Simulation summary

Calculations on GeTeS4 in C2 with r²SCAN+rVV10 yield an E_form of -0.07 eV atom⁻¹.
With r²SCAN+rVV10, we obtain for ZnAs2 (zinc diarsenide) in I41/amd a theoretical band-gap energy of 0.00 eV. Measurements on ZnAs2 (P21/c) find a band gap of 0.92 eV.
With HSE06, we obtain for In3Te4Br in Cm a theoretical min. direct gap of 1.27 eV.
With r2SCAN, we obtain for Sr3RuO5 in P4/mbm (remark: the magnetic order is undecided) a largest local moment of 1.10 Bohr magnetons, a μ_0M_s of 0.18 T, an abs(P(E_F)) of 100 % and an E(lowest non-FM order) − E(FM) of 0.0 meV per magnetic atom.
With r2SCAN, we obtain for Fe3Rh3Pt2 in R-3m a net spin moment of 1.49 Bohr magnetons per atom.
Calculations on L12 Fe3Pd with PBEsol+DMFT at 600 K with a fixed double counting yield a magnetic-ion contribution to the states at the poorer edge of the DMFT gap (0 if there is no gap or a wide band sets it) of 0.00 % and a mean persistent Fe moment (DMFT) of 2.32 Bohr magnetons.
Calculations on Cu2MgSnS4 (copper magnesium tin sulfide) in Pmn21 with r²SCAN+rVV10 yield a ρ of 4.06 g/cm3, a decomposition energy ΔE_d (compound minus competing phases) of 33 meV/atom and a cohesive energy of 3.96 eV atom⁻¹.
Calculations on GeReO4 in P21/c with HSE06 yield a net spin moment of 0.00 Bohr magnetons per atom.
Calculations on VMoF8 in C2/m with HSE06+D3 yield a volume per atom of 12.6 Å³ per atom.
Calculations on K2ScIO6 in Fm-3m with r2SCAN yield a bulk elastic modulus of 139 GPa.
Calculations on FeRu4Si in P-6m2 (double counting: fixed, kelvin: 600) with r²SCAN+DMFT at 600 K with a fixed double counting yield a magnetic-ion contribution to the states at the poorer edge of the DMFT gap (0 if there is no gap or a wide band sets it) of 0.00 %.
With r2SCAN, we obtain for Zr2VBi in I4/mcm a largest local moment of 2.37 Bohr magnetons, a μ_0M_s of 0.00 T, an abs(P(E_F)) of 0.00 % and an E(lowest non-FM order) − E(FM) of -232 meV per magnetic atom.
Calculations on Y3RuSb6 in Pmmn with r²SCAN+rVV10 yield an E_form of -0.79 eV atom⁻¹.
With PBEsol, we obtain for CoCrN2 in P-4m2 a ρ of 6.03 g/cm3, a decomposition energy ΔE_d (compound minus competing phases) of 79 meV/atom and a density of states at the Fermi level of 0.71 per eV per atom.
Calculations on Zn2Ru2O5 in Pmn21 with r2SCAN yield a largest local moment of 1.01 Bohr magnetons, a μ_0M_s of 0.01 T and an abs(P(E_F)) of 24 %.
Calculations on Sc2TiN3 in I4/mmm with r2SCAN yield a net spin moment of 0.00 Bohr magnetons per atom.
Calculations on La2ScN3 in Pnma with r2SCAN yield a ρ of 6.31 g/cm3, a decomposition energy ΔE_d (compound minus competing phases) of 85 meV/atom and a cohesive energy of 6.04 eV atom⁻¹.
Calculations on Ni2NbO5 in Cc with r²SCAN+U yield a volume per atom of 10.6 Å³ per atom.
With r2SCAN, we obtain for La3Au5Si2 in Cm a volume per atom of 23.2 Å³ per atom.
With r2SCAN, we obtain for Al2B5 in P63/mmc a net spin moment of 0.00 Bohr magnetons per atom.
With r2SCAN, we obtain for Ti4O3N2 in P4/mmm an E_form of -2.34 eV atom⁻¹.
Calculations on As2Se3 (arsenic selenide) in Pbcn with r2SCAN yield an E_form of -0.11 eV atom⁻¹. Measurements on As2Se3 (monoclinic, P21/c) find a formation enthalpy of -102.5 kJ/mol (298.15 K).
With r2SCAN, we obtain for Bi3ScIr4O14 in R-3m a ρ of 10.41 g/cm3, a cohesive energy of 4.98 eV atom⁻¹ and a density of states at the Fermi level of 0.369 per eV per atom.
With r²SCAN+U, we obtain for ZrV2O6 in Pbca a volume per atom of 13.1 Å³ per atom.
With r²SCAN+rVV10, we obtain for Ta3C2O2 in R-3m a ρ of 12.47 g/cm3, a cohesive energy of 8.13 eV atom⁻¹ and a density of states at the Fermi level of 0.376 per eV per atom.
Calculations on Nb2Mn2Fe2Si5 in Ibam (double counting: fixed, kelvin: 600) with PBEsol+DMFT at 600 K with a fixed double counting, paramagnetic yield a theoretical paramagnetic-phase band gap from dynamical mean-field theory of 0.0 eV, a mass enhancement m*/m from DFT+DMFT of 1.80, a Sommerfeld coefficient γ per formula unit from DMFT of 55.1 mJ/(mol K²), a max. long-lived local moment m_z (DMFT, PM phase) of 0.80 Bohr magnetons and a maximum root-mean-square z component of the instantaneous local moment in DMFT of 2.12 Bohr magnetons.
With r2SCAN, we obtain for Hf3SbAs2 in P63/mmc a net spin moment of 0.00 Bohr magnetons per atom.
With r²SCAN+DMFT at 600 K with a fixed double counting, we obtain for Mg2NiRh5B2 in P4/mbm (double counting: fixed, bands: r2scan, kelvin: 600) a magnetic-ion contribution to the states at the poorer edge of the DMFT gap (0 if there is no gap or a wide band sets it) of 0.00 %.
Calculations on Sc3CrC2N2 in P63/mmc (double counting: fixed, bands: r2scan, kelvin: 600) with r²SCAN+DMFT at 600 K with a fixed double counting yield a magnetic-ion contribution to the states at the poorer edge of the DMFT gap (0 if there is no gap or a wide band sets it) of 0.00 %.
Calculations on Li5Fe4Co2As6 in P2 with r2SCAN yield a bulk elastic modulus of 43 GPa.
Calculations on Ni2GaAlS5 in C2/m with r²SCAN+rVV10 yield a ρ of 4.19 g/cm3, a decomposition energy ΔE_d (compound minus competing phases) of 22 meV/atom and a cohesive energy of 4.34 eV atom⁻¹.
With r²SCAN+U+rVV10, we obtain for CoWO3(SeO4) in P-1 a largest local moment of 2.59 Bohr magnetons, a μ_0M_s of 0.00 T and an E(lowest non-FM order) − E(FM) of -1 meV per magnetic atom.